Relaxed structures from a DFT study of interstitial H near the interface of Al2O3 on Ge(001)

They can include metastable forms and reference structures, such as a clean host or a free molecule. Learned potentials proposed many of the starting structures, and made any amorphous part.

A periodic cell (Al52Ge96H5O90, charge +1), relaxed in r2SCAN:
243
Lattice="11.3521 0 0 0 11.3521 0 0.9681 0.4424 29.8057" pbc="T T T"
O 8.454 8.743 0.032
Ge 4.949 10.598 0.405
Ge 4.308 4.279 0.497
Ge 2.009 1.955 0.552
Ge 7.418 1.423 0.654
Ge 10.479 4.813 0.785
Ge 7.39 7.449 0.789
Ge 9.793 9.704 0.864
Ge 0.935 6.461 0.952
Ge 3.301 0.324 1.913
Ge 5.929 2.962 1.883
Ge 5.761 8.801 1.948
Ge 0.232 2.997 1.952
Ge 2.99 5.715 2.045
Ge 8.757 5.865 2.107
Ge 0.151 8.481 2.095
Ge 8.698 0.066 2.179
Ge 1.699 10.119 3.232
Ge 4.413 7.264 3.349
Ge 10.217 1.527 3.407
Ge 7.276 4.409 3.377
Ge 4.597 1.619 3.491
Ge 1.679 4.267 3.518
Ge 7.266 9.999 3.529
Ge 10.111 7.23 3.638
Ge 0.313 0.126 4.794
Ge 8.75 2.977 4.787
Ge 5.884 5.857 4.79
Ge 3.035 8.693 4.777
Ge 5.935 0.143 4.902
Ge 3.124 2.934 4.931
Ge 0.252 5.752 4.888
Ge 8.703 8.654 4.979
Ge 1.656 7.245 6.245
Ge 4.478 10.065 6.246
Ge 1.691 1.51 6.301
Ge 7.376 1.564 6.277
Ge 4.517 4.431 6.268
Ge 10.167 4.357 6.267
Ge 7.296 7.201 6.315
Ge 10.205 10.099 6.26
Ge 8.807 0.162 7.693
Ge 5.944 2.996 7.673
Ge 11.6 2.957 7.676
Ge 3.094 5.841 7.671
Ge 8.768 5.787 7.684
Ge 11.591 8.648 7.675
Ge 5.898 8.665 7.683
Ge 3.108 11.456 7.707
Ge 4.536 1.551 9.102
Ge 10.214 1.562 9.124
Ge 1.676 4.398 9.086
Ge 7.38 4.375 9.104
Ge 4.504 7.247 9.096
Ge 10.181 7.218 9.112
Ge 1.673 10.05 9.087
Ge 7.359 10.077 9.088
Ge 5.991 0.169 10.536
Ge 3.072 2.945 10.504
Ge 8.79 2.966 10.531
Ge 5.965 5.833 10.457
Ge 11.632 5.816 10.537
Ge 3.078 8.646 10.498
Ge 8.766 8.653 10.521
Ge 11.656 11.495 10.497
Ge 4.544 4.401 11.809
Ge 10.242 4.345 11.941
Ge 7.336 7.219 11.941
Ge 4.498 10.083 11.863
Ge 10.22 10.11 11.877
Ge 1.676 1.526 11.996
Ge 7.429 1.563 12.008
Ge 1.689 7.271 11.969
Ge 5.932 3.056 13.286
Ge 3.17 5.783 13.252
Ge 8.822 5.787 13.3
Ge 5.865 8.676 13.291
Ge 11.625 8.772 13.345
Ge 3.14 11.444 13.381
Ge 8.948 11.51 13.404
Ge 11.555 2.873 13.452
Ge 1.806 4.318 14.641
Ge 7.354 10.09 14.594
Ge 4.668 1.501 14.7
Ge 7.456 4.331 14.749
Ge 4.486 7.208 14.744
Ge 10.199 7.299 14.662
Ge 1.656 10.158 14.907
Ge 10.149 1.609 15.136
Ge 11.772 5.892 15.831
Ge 6.469 0.51 15.957
Ge 6.277 6.061 15.98
Ge 8.575 8.57 15.998
Ge 3.138 2.798 16.084
Ge 2.806 8.374 16.142
Ge 7.983 2.481 16.322
Ge 0.61 0.435 16.57
O 7.492 7.235 16.669
O 1.506 7.081 16.816
H 11.055 5.213 17.012
O 1.82 1.9 17.08
O 6.432 3.187 17.339
O 9.161 9.481 17.343
H 5.938 11.532 17.338
O 3.609 9.127 17.465
O 3.618 3.555 17.634
O 5.785 5.868 17.711
O 8.771 2.364 18.005
O 11.788 10.991 18.093
O 6.506 9.159 18.179
Al 5.29 4.233 18.378
Al 6.64 7.359 18.526
Al 1.914 3.143 18.558
Al 1.056 6.778 18.579
Al 4.813 9.169 18.685
O 1.742 5.108 18.82
Al 7.121 2.454 18.922
O 11.485 3.075 18.95
Al 8.424 9.371 18.949
O 5.839 1.316 19.133
O 1.366 8.321 19.227
O 10.821 6.23 19.336
O 8.185 7.584 19.384
Al 11.789 9.777 19.394
Al 9.938 2.241 19.487
O 5.105 7.677 19.581
O 6.672 3.981 19.704
O 4.416 4.744 19.84
O 10.14 9.155 19.814
O 4.524 10.387 19.944
Al 11.287 4.594 20.006
O 7.783 10.681 19.956
Al 6.095 11.316 20.099
O 2.54 3.018 20.228
O 8.187 1.931 20.288
Al 2.766 4.942 20.332
Al 9.842 7.441 20.299
O 10.326 0.718 20.516
O 9.853 3.765 20.651
O 1.437 10.682 20.732
Al 5.687 4.405 21.12
O 3.042 6.59 21.111
Al 3.187 10.452 21.159
Al 8.564 0.364 21.282
O 1.125 4.982 21.288
Al 4.611 7.54 21.291
Al 11.658 0.434 21.634
Al 8.49 3.147 21.559
O 5.688 6.102 21.711
O 8.866 6.952 21.795
O 11.276 7.402 21.777
O 6.451 11.665 21.835
Al 2.757 2.358 21.852
Al 1.483 6.616 21.929
O 3.548 0.681 21.985
O 6.325 8.469 22.045
O 4.726 3.2 22.084
O 3.641 9.011 22.143
Al 7.153 6.926 22.217
O 1.022 1.872 22.336
O 7.352 4.242 22.302
O 8.883 1.699 22.533
O 8.597 10.346 22.568
Al 5.089 0.76 22.915
Al 6.887 9.878 22.936
Al 10.101 7.104 23.047
O 11.293 10.905 23.151
O 2.633 3.274 23.454
O 1.903 6.575 23.612
O 5.326 10.502 23.633
Al 4.348 3.428 23.805
O 7.426 6.417 23.91
Al 9.781 10.248 23.924
Al 0.961 2.684 24.047
H 3.257 7.024 23.951
Al 4.092 9.239 23.975
Al 7.157 4.571 24.054
Al 8.901 1.834 24.247
O 10.465 5.795 24.238
O 10.051 8.456 24.165
O 4.831 1.799 24.337
O 4.176 7.407 24.27
O 10.332 2.893 24.427
O 7.386 2.749 24.518
O 5.341 4.761 24.516
Al 1.062 10.931 24.548
O 7.271 9.078 24.645
O 2.583 10.029 24.639
Al 0.844 5.897 24.749
O 9.012 11.551 24.948
O 1.376 1.237 25.076
O 0.937 4.216 25.194
Al 7.715 7.453 25.306
Al 9.957 4.391 25.383
Al 4.934 6.278 25.448
O 8.175 4.699 25.639
O 11.239 10.078 25.586
O 4.806 9.461 25.846
Al 10.748 8.266 25.924
Al 6.454 9.968 25.975
Al 5.159 1.444 26.074
O 12.122 7.034 26.115
O 6.57 11.717 26.166
Al 7.307 3.217 26.275
O 6.338 6.938 26.384
O 9.087 7.585 26.378
Al 3.226 10.118 26.352
O 3.759 0.514 26.6
O 2.789 3.058 26.701
O 3.775 5.879 26.715
Al 8.372 11.652 26.695
Al 2.137 1.409 26.823
O 5.67 2.969 26.806
O 8.518 2.131 26.855
Al 0.924 3.806 26.968
O 10.467 4.051 27.038
O 2.838 8.555 27.173
O 7.863 9.889 27.185
Al 2.17 6.815 27.315
O 1.679 10.945 27.266
Al 11.238 10.567 27.432
O 11.92 2.138 27.495
Al 3.485 4.329 27.637
O 10.693 8.895 27.642
O 9.937 11.714 27.566
Al 10.119 2.256 27.75
O 1.787 5.073 27.852
Al 8.95 8.641 27.897
Al 6.303 6.935 28.214
O 5.971 5.332 28.823
Al 3.612 8.537 28.79
O 7.932 7.454 28.85
O 5.232 8.062 28.897
H 5.428 10.586 28.852
O 2.568 1.354 29.008
Al 2.05 11.053 29.047
O 2.466 7.206 29.092
H 10.977 5.042 29.165
O 11.688 10.806 29.307
O 9.554 2.589 29.4
O 3.91 3.755 29.396
O 7.264 0.738 29.627
O 3.139 9.928 29.683

A periodic cell (Al52Ge96H5O90, charge -1), relaxed in r2SCAN:
243
Lattice="11.3521 0 0 0 11.3521 0 0.9681 0.4424 29.8057" pbc="T T T"
O 8.549 8.793 0.082
Ge 5.084 10.624 0.436
Ge 2.143 2.043 0.515
Ge 4.442 4.292 0.46
Ge 7.495 1.466 0.701
Ge 10.614 4.909 0.788
Ge 1.089 6.579 0.859
Ge 7.49 7.492 0.874
Ge 9.903 9.755 0.915
Ge 3.352 0.333 1.853
Ge 0.32 3.024 1.899
Ge 5.975 2.969 1.922
Ge 3.107 5.765 1.973
Ge 5.851 8.842 2.006
Ge 8.856 5.877 2.131
Ge 0.254 8.511 2.122
Ge 8.787 0.113 2.217
Ge 1.788 10.154 3.261
Ge 10.31 1.594 3.417
Ge 7.343 4.432 3.387
Ge 4.486 7.288 3.361
Ge 4.628 1.61 3.49
Ge 1.765 4.318 3.463
Ge 7.351 10.042 3.571
Ge 10.192 7.26 3.655
Ge 0.369 0.152 4.796
Ge 8.79 2.986 4.793
Ge 5.938 5.869 4.8
Ge 3.073 8.68 4.787
Ge 5.974 0.162 4.925
Ge 3.165 2.962 4.911
Ge 0.324 5.766 4.888
Ge 8.779 8.681 5.006
Ge 1.737 1.544 6.311
Ge 7.418 1.591 6.298
Ge 4.563 4.442 6.273
Ge 10.21 4.377 6.267
Ge 7.346 7.223 6.327
Ge 1.71 7.256 6.275
Ge 4.514 10.067 6.259
Ge 10.268 10.136 6.287
Ge 3.14 0.119 7.72
Ge 8.829 0.169 7.706
Ge 0.275 2.971 7.694
Ge 5.963 3.001 7.685
Ge 3.122 5.826 7.682
Ge 8.805 5.8 7.7
Ge 0.273 8.651 7.684
Ge 5.931 8.674 7.705
Ge 4.562 1.568 9.129
Ge 10.231 1.572 9.144
Ge 1.703 4.41 9.114
Ge 7.394 4.388 9.118
Ge 4.523 7.245 9.109
Ge 10.21 7.238 9.134
Ge 1.691 10.065 9.104
Ge 7.386 10.093 9.116
Ge 3.067 2.93 10.52
Ge 5.972 5.834 10.482
Ge 3.089 8.648 10.513
Ge 8.768 8.647 10.539
Ge 11.66 11.499 10.525
Ge 5.995 0.168 10.557
Ge 8.795 2.973 10.553
Ge 11.637 5.816 10.555
Ge 4.538 4.394 11.83
Ge 4.5 10.089 11.891
Ge 10.208 10.116 11.905
Ge 1.674 1.536 12.033
Ge 7.423 1.569 12.034
Ge 10.24 4.357 11.972
Ge 7.338 7.226 11.97
Ge 1.685 7.278 11.991
Ge 5.921 3.055 13.323
Ge 3.153 5.775 13.276
Ge 8.797 5.775 13.329
Ge 5.845 8.662 13.31
Ge 11.61 8.771 13.376
Ge 3.117 11.432 13.399
Ge 8.921 11.508 13.444
Ge 11.521 2.862 13.478
Ge 7.312 10.089 14.63
Ge 4.632 1.499 14.727
Ge 1.766 4.318 14.664
Ge 10.169 7.296 14.687
Ge 7.46 4.308 14.805
Ge 4.463 7.208 14.772
Ge 1.649 10.154 14.944
Ge 10.118 1.616 15.181
Ge 11.713 5.869 15.862
Ge 6.404 0.492 16.008
Ge 6.246 6.043 15.988
Ge 8.548 8.575 16.027
Ge 3.085 2.793 16.107
Ge 2.759 8.345 16.171
Ge 7.96 2.429 16.376
Ge 0.561 0.416 16.588
O 7.445 7.24 16.705
O 1.431 7.058 16.873
H 10.996 5.184 17.043
O 1.768 1.894 17.126
O 6.369 3.139 17.415
O 9.12 9.466 17.4
H 5.822 11.462 17.357
O 3.558 9.102 17.51
O 3.561 3.557 17.667
O 5.759 5.851 17.732
O 8.714 2.329 18.094
O 11.72 10.989 18.128
O 6.497 9.174 18.218
Al 5.247 4.224 18.393
Al 6.618 7.348 18.508
Al 1.859 3.13 18.579
Al 0.98 6.768 18.613
Al 4.797 9.19 18.679
O 1.666 5.096 18.873
Al 7.058 2.438 18.994
O 11.433 3.056 19.017
Al 8.343 9.38 18.988
O 5.767 1.333 19.302
O 1.278 8.309 19.285
O 10.754 6.218 19.4
O 8.13 7.582 19.42
Al 11.708 9.775 19.411
Al 9.877 2.233 19.544
O 5.081 7.692 19.574
O 6.647 3.989 19.758
O 4.38 4.776 19.847
O 10.067 9.168 19.871
O 4.477 10.398 19.943
Al 11.238 4.58 20.06
O 7.721 10.668 20.064
Al 6.04 11.309 20.225
O 2.507 3.017 20.25
Al 9.774 7.448 20.328
O 8.116 1.902 20.374
Al 2.725 4.923 20.352
O 10.274 0.713 20.583
O 9.795 3.75 20.71
O 1.372 10.716 20.724
Al 5.643 4.439 21.139
O 2.996 6.577 21.125
Al 3.109 10.502 21.083
Al 4.555 7.512 21.243
O 1.085 4.973 21.344
Al 8.565 0.338 21.359
Al 8.421 3.142 21.617
Al 11.633 0.462 21.672
O 5.662 6.141 21.72
O 8.803 7.01 21.837
O 11.237 7.415 21.825
Al 2.74 2.402 21.892
O 3.474 0.667 22.035
Al 1.438 6.617 21.951
O 3.514 9.015 22.027
O 6.29 11.519 22.014
O 4.611 3.304 22.09
O 6.227 8.515 22.168
Al 7.094 6.988 22.277
O 0.991 1.911 22.352
O 7.301 4.261 22.358
O 8.814 1.691 22.601
O 8.528 10.354 22.691
Al 4.941 0.645 23.067
Al 10.044 7.153 23.082
Al 6.794 9.901 23.111
O 11.288 10.925 23.186
O 2.602 3.279 23.511
O 1.902 6.629 23.637
Al 4.321 3.473 23.832
Al 3.855 9.199 23.756
O 5.137 10.408 23.883
O 7.388 6.484 23.965
Al 9.777 10.292 24
Al 0.92 2.718 24.072
Al 7.14 4.614 24.109
H 3.203 7.064 24.061
O 10.43 5.827 24.225
O 9.988 8.492 24.214
O 4.858 1.848 24.336
Al 8.877 1.867 24.311
O 4.133 7.507 24.346
O 10.309 2.928 24.432
O 5.315 4.82 24.527
O 7.389 2.808 24.59
Al 1.05 10.976 24.604
Al 0.803 5.946 24.749
O 2.592 10.067 24.662
O 7.132 9.135 24.841
O 9.034 11.598 25.019
O 1.339 1.285 25.096
O 0.884 4.268 25.189
Al 9.96 4.43 25.396
Al 7.694 7.505 25.386
Al 4.941 6.328 25.49
O 11.224 10.108 25.608
O 8.183 4.766 25.672
Al 10.725 8.312 25.973
Al 5.204 1.504 26.087
O 12.039 7.046 26.114
O 6.606 0.414 26.206
Al 6.457 10.011 26.293
Al 7.336 3.289 26.353
O 6.347 6.935 26.447
O 9.07 7.67 26.45
Al 3.248 10.203 26.413
O 3.748 0.624 26.486
O 2.771 3.161 26.665
O 3.757 5.933 26.705
Al 2.16 1.498 26.847
O 5.689 3.025 26.812
Al 8.419 11.714 26.774
O 8.548 2.188 26.908
O 4.888 9.59 26.854
Al 0.914 3.878 26.975
O 2.747 8.548 26.969
O 10.461 4.103 27.05
Al 2.116 6.895 27.309
O 7.952 9.987 27.328
O 1.71 11.022 27.251
O 11.946 2.218 27.519
Al 11.294 10.613 27.494
O 10.007 0.429 27.605
Al 3.446 4.422 27.629
O 10.749 8.94 27.681
Al 10.157 2.318 27.802
O 1.757 5.158 27.848
Al 9.019 8.713 28.013
Al 6.44 6.866 28.291
Al 3.863 8.625 28.454
O 6.316 5.226 28.848
O 2.65 1.441 28.948
O 8.019 7.509 28.922
H 5.633 10.516 28.903
O 2.54 7.374 28.997
O 5.252 7.813 29.023
Al 2.164 11.121 29.042
H 11.014 5.133 29.204
O 4.001 3.889 29.291
O 11.801 10.84 29.334
O 9.618 2.656 29.444
O 3.341 9.986 29.403
O 7.388 0.776 29.618

A periodic cell (Al52Ge96H5O90, charge -1), relaxed in r2SCAN:
243
Lattice="11.3521 0 0 0 11.3521 0 0.9681 0.4424 29.8057" pbc="T T T"
O 8.57 8.799 0.082
Ge 2.169 2.054 0.503
Ge 4.439 4.258 0.512
Ge 5.094 10.617 0.476
Ge 7.521 1.449 0.734
Ge 10.622 4.896 0.789
Ge 1.093 6.571 0.849
Ge 7.511 7.51 0.885
Ge 9.929 9.763 0.907
Ge 3.353 0.331 1.866
Ge 0.332 3.011 1.893
Ge 5.985 2.94 1.952
Ge 3.105 5.757 1.979
Ge 5.867 8.834 2.034
Ge 8.863 5.868 2.129
Ge 0.269 8.502 2.115
Ge 8.808 0.091 2.241
Ge 1.801 10.139 3.264
Ge 10.33 1.582 3.421
Ge 7.355 4.421 3.394
Ge 4.496 7.269 3.366
Ge 4.637 1.587 3.511
Ge 1.768 4.306 3.465
Ge 10.204 7.252 3.649
Ge 7.369 10.027 3.594
Ge 0.385 0.137 4.8
Ge 8.807 2.971 4.794
Ge 5.948 5.853 4.806
Ge 3.086 8.664 4.79
Ge 5.988 0.144 4.942
Ge 3.171 2.951 4.914
Ge 0.331 5.752 4.886
Ge 8.794 8.66 5.016
Ge 1.751 1.527 6.314
Ge 7.435 1.578 6.303
Ge 4.57 4.427 6.275
Ge 10.225 4.359 6.267
Ge 1.721 7.237 6.274
Ge 7.357 7.202 6.332
Ge 4.528 10.043 6.264
Ge 10.281 10.12 6.288
Ge 8.841 0.147 7.71
Ge 0.289 2.953 7.696
Ge 5.972 2.986 7.681
Ge 3.13 5.808 7.685
Ge 8.814 5.772 7.697
Ge 0.283 8.632 7.679
Ge 5.942 8.652 7.709
Ge 3.155 11.45 7.717
Ge 4.58 1.544 9.12
Ge 10.244 1.552 9.144
Ge 1.719 4.387 9.12
Ge 7.397 4.37 9.115
Ge 4.534 7.224 9.113
Ge 10.223 7.209 9.121
Ge 1.706 10.042 9.094
Ge 7.399 10.066 9.119
Ge 3.098 2.908 10.517
Ge 8.791 2.946 10.542
Ge 5.984 5.817 10.489
Ge 11.643 5.793 10.549
Ge 3.096 8.628 10.51
Ge 8.775 8.6 10.528
Ge 11.68 11.473 10.515
Ge 6.005 11.496 10.553
Ge 4.567 4.366 11.839
Ge 10.211 4.353 11.949
Ge 4.506 10.072 11.885
Ge 10.233 10.059 11.869
Ge 1.708 1.504 12.017
Ge 7.428 1.544 12.034
Ge 7.347 7.202 11.989
Ge 1.694 7.252 11.983
Ge 3.165 5.751 13.258
Ge 5.848 8.654 13.308
Ge 11.535 2.856 13.392
Ge 5.94 3.029 13.352
Ge 8.778 5.73 13.362
Ge 11.612 8.731 13.372
Ge 3.147 11.413 13.414
Ge 8.909 11.41 13.384
Ge 1.73 4.305 14.607
Ge 10.161 7.271 14.69
Ge 7.306 10.069 14.66
Ge 4.655 1.482 14.767
Ge 4.49 7.17 14.754
Ge 7.473 4.242 14.877
Ge 1.691 10.083 14.93
Ge 10.267 1.433 15.02
Ge 11.706 5.843 15.858
Ge 6.502 0.558 16.018
Ge 2.98 2.741 16.027
Ge 6.266 6.017 15.996
Ge 8.54 8.538 16.049
Ge 8.309 2.309 16.193
Ge 2.778 8.282 16.174
Ge 0.609 0.321 16.574
O 7.465 7.186 16.733
O 1.424 7.027 16.865
H 11 5.133 17.028
O 1.713 1.846 17.096
O 9.098 9.45 17.411
H 6.044 11.568 17.424
O 6.16 3.321 17.502
O 3.53 9.092 17.506
O 3.357 3.637 17.55
O 5.609 5.944 17.694
O 8.706 2.457 17.955
O 11.656 10.978 18.127
Al 4.937 4.317 18.186
O 6.453 9.151 18.183
Al 1.783 3.154 18.55
Al 6.569 7.351 18.531
Al 0.948 6.757 18.616
Al 4.763 9.184 18.685
Al 6.979 2.523 18.874
O 1.67 5.113 18.861
O 11.391 3.07 18.986
Al 8.319 9.352 19.002
O 5.734 1.361 19.237
O 1.246 8.307 19.258
O 10.717 6.207 19.382
O 8.094 7.564 19.428
Al 11.67 9.76 19.419
Al 9.842 2.233 19.505
O 5.045 7.701 19.599
O 4.432 4.729 19.804
O 10.031 9.152 19.882
O 4.45 10.418 19.92
O 8.156 1.792 20.142
O 6.902 3.875 20.072
Al 11.164 4.573 20.072
O 7.665 10.625 20.063
O 2.494 3.018 20.195
Al 6.013 11.347 20.171
Al 2.729 4.905 20.333
Al 9.738 7.427 20.36
O 10.283 0.709 20.581
O 9.711 3.74 20.649
O 1.359 10.697 20.711
O 2.968 6.541 21.095
Al 3.098 10.5 21.084
Al 5.641 4.463 21.163
Al 8.552 0.375 21.282
Al 8.138 3.227 21.323
O 1.053 4.939 21.318
Al 4.506 7.516 21.266
Al 11.64 0.458 21.652
O 5.627 6.169 21.746
O 11.168 7.371 21.774
Al 2.699 2.439 21.862
Al 1.398 6.588 21.939
O 8.746 7.026 21.889
O 3.424 0.707 21.996
O 3.496 8.996 22.012
O 6.23 11.58 21.953
O 4.499 3.385 22.071
O 6.245 8.553 22.162
O 0.965 1.925 22.316
O 7.2 4.267 22.423
Al 7.048 7.01 22.378
O 8.575 1.8 22.457
O 8.5 10.428 22.678
Al 4.883 0.698 23.026
Al 6.733 10.019 22.999
Al 10.022 7.184 23.097
O 11.287 10.946 23.176
O 2.538 3.29 23.516
O 1.797 6.683 23.598
Al 4.245 3.53 23.828
Al 3.848 9.145 23.761
O 5.059 10.475 23.795
Al 0.883 2.703 24.037
Al 9.767 10.327 23.971
Al 8.829 1.907 24.147
Al 7.039 4.575 24.107
O 7.367 6.426 24.056
O 10.016 8.542 24.213
O 4.882 1.922 24.293
O 10.364 5.867 24.284
O 10.298 2.897 24.352
O 4.608 7.767 24.479
O 5.259 4.831 24.558
Al 1.059 10.976 24.59
O 7.453 2.892 24.694
Al 12.143 5.996 24.742
H 6.189 8.578 24.672
O 2.586 10.057 24.662
O 6.95 9.205 24.808
O 9.019 11.675 24.958
O 1.326 1.293 25.083
O 12.133 4.289 25.189
Al 10.084 4.372 25.363
Al 4.934 6.408 25.487
O 11.23 10.147 25.611
Al 7.931 6.657 25.724
O 8.22 4.856 25.799
Al 5.215 1.542 26.046
Al 10.748 8.344 25.96
O 12.048 7.07 26.13
O 6.614 0.448 26.203
O 3.76 0.65 26.425
Al 6.464 10.048 26.367
Al 3.274 10.212 26.392
Al 7.346 3.314 26.453
O 9.14 7.6 26.498
O 2.764 3.189 26.623
O 6.387 6.79 26.579
Al 8.443 0.416 26.731
O 3.754 5.971 26.709
Al 2.174 1.511 26.815
O 5.677 3.057 26.821
Al 0.926 3.88 26.985
O 2.778 8.574 26.977
O 4.908 9.654 26.98
O 8.512 2.214 27.052
O 10.456 4.061 27.056
Al 2.139 6.916 27.293
O 8.009 10.012 27.277
O 1.742 11.04 27.251
O 11.979 2.223 27.543
Al 11.316 10.642 27.473
O 10.034 0.46 27.557
Al 3.456 4.44 27.604
O 10.752 8.979 27.669
Al 10.178 2.314 27.841
O 1.764 5.167 27.843
Al 9.033 8.726 28.007
Al 6.41 6.863 28.398
Al 3.858 8.663 28.48
O 2.702 1.452 28.934
O 8 7.557 28.936
H 5.65 10.5 28.945
O 6.396 5.229 28.975
O 2.511 7.403 28.993
Al 2.176 11.143 29.039
O 5.205 7.802 29.097
H 11.021 5.123 29.206
O 4.018 3.907 29.273
O 11.805 10.879 29.327
O 9.689 2.621 29.51
O 3.321 9.996 29.467
O 7.407 0.757 29.663
